Computed values

SiF3–NHBH2 + H2O (aqueous Si–N cleavage, SiBN cluster model) (neat H₂O, 3 added explicit H₂O, associative route other than the lowest-lying one located) was studied in r2SCAN-D4/SMD//B3LYP-D4 (remark: this method missed its lab check; rough, as a constrained structure stands in for a saddle; a structure keeps a stray imaginary mode; ωB97M-V's Si-N barriers are far below those from measured etch rates), where its Gibbs free energy of activation ΔG‡ at 25 °C for the greatest climb from the reactants or any previously reached minimum equals 41.3 kJ mol⁻¹.
Within transition-state theory on PBEsol, a lone Ta ad-atom on Zr(0001) (remark: the same calculation in r2SCAN+rVV10 missed its lab check on barriers; the search for paths was incomplete; the prefactor is assumed, and may be tenfold off) is found to have a k_ex per path, adatom ↔ surface atom (T = 25 °C) of 260000 s⁻¹, a k_ex per path, adatom ↔ surface atom (T = 100 °C) of 5.6e+06 s⁻¹, a k_ex per path, adatom ↔ surface atom (T = 250 °C) of 1.9e+08 s⁻¹ and a k_ex per path, adatom ↔ surface atom (T = 400 °C) of 1.3e+09 s⁻¹.
Within HSE06 ΔSCF on r2SCAN+rVV10 geometries, an Ir atom (in a molecule with no bond to the surface; bonded to 6 O) of intact adsorbed Ir(acac)3 on (0001)-oriented α-Al2O3 with its surface hydroxylated to 15.3 bridging OH per nm² (coverage = 0.73/nm2) (remark: not checked against measurements; less sure for a transition metal in a compound) is found to have a core-level Ir 4f7/2 binding-energy shift (relative to Ir bonded to 6 O in gaseous Ir(acac)3) of -0.44 eV.
Within r2SCAN-D4/SMD//B3LYP-D4, the aqueous cleavage of the Si-N bond of SiF3-NHSiH3 (a cluster model of silicon nitride) by OH⁻ (no further explicit waters, etchant at 1 mol/L, associative path) (remark: this method missed its lab check; with so few waters the separated reactants lie too high, so the etchant seems too reactive) is found to have a Gibbs free energy of the reactant complex relative to the separated reactants at 25 °C of -52.4 kJ mol⁻¹, a Gibbs free energy difference ΔG at 25 °C of transition state 1 (Si-O formation accompanied by H transfer) with respect to the sum of the isolated reactants of 1.2 kJ mol⁻¹, a G(adduct intermediate) − G(separated reactants) at 25 °C of -134.0 kJ mol⁻¹, a ΔG(TS2, Si–N cleavage + H transfer) vs. separated reactants at 25 °C of -29.6 kJ mol⁻¹ and a Gibbs energy ΔG of the post-reactive complex relative to the reactants at infinite separation (25 °C) of -110.6 kJ mol⁻¹.